B$_{2}$O$_{6}$U (No. 15), 2D form, 1-layer; HSE12s; electron affinity χ: 4.02 eV
GeO$_{8}$Sc$_{4}$ (No. 12), (100) slab, 5.0 Å thick film; PBEsol; electron affinity χ: 3.30 eV
RbScHgBr6 (P312), (11-20) surface, 3.5 Å film; r²SCAN; electron affinity χ: 3.57 eV
ordered Ga$_{0.4}$Al$_{0.6}$Sb (No. 119), (100) slab, 8.7 Å thick film; LDA; electron affinity χ: 4.17 eV
Sr2Nb2O7 (C2/m), (110) surface, 11.2 Å film; PBEsol; electron affinity χ: 2.17 eV
Hg2Zn3Se5 (Imm2), (100) surface, 8.2 Å film; SCAN+rVV10; electron affinity χ: 4.37 eV
Ba$_{3}$MoO$_{6}$ (No. 12), (010) slab, 9.1 Å thick film; PBEsol (remark: doubtful: the cells may differ in a second way, such as a distortion that only some of them made, so their differences needn't come from the stated change); electron affinity χ: 3.09 eV
Cu$_{2}$S$_{4}$SiSr (No. 121), (100) slab, 15.3 Å thick film; HSE06; electron affinity χ: 3.05 eV
RbH2OF (Pnma), (010) surface, 6.2 Å film; PBEsol; electron affinity χ: 1.26 eV
Cd$_{3}$SSe$_{4}$Zn$_{2}$ (No. 160), (11$\bar{2}$0) slab, 6.2 Å thick film; optPBE-vdW; electron affinity χ: 4.31 eV
BaCd$_{2}$Cs$_{2}$Se$_{4}$ (No. 12), (010) slab, 8.9 Å thick film; HLE16; electron affinity χ: 2.81 eV
AgGaS$_{4}$Zn$_{2}$, (100)-oriented slab, ~11 Å slab cut parallel to {110} of the tetragonal parent structure, with Te occupying the outermost S sites; HSE06; electron affinity χ: 3.98 eV
AsP (No. 156), 2D form, 1-layer; r²SCAN+D3(BJ) (remark: doubtful); electron affinity χ: 4.18 eV
HfS$_{2}$Se$_{4}$Sn$_{2}$ (No. 12), 2D form, 1-layer; HLE17; electron affinity χ: 6.77 eV
La$_{2}$NiPdSb$_{2}$ (No. 187), (11$\bar{2}$0) slab, 9.0 Å thick film; r²SCAN; electron affinity χ: 3.50 eV
Sb$_{2}$SeTe$_{2}$ (No. 11), 2D form, 3-layer slab; HSE12s; electron affinity χ: 4.43 eV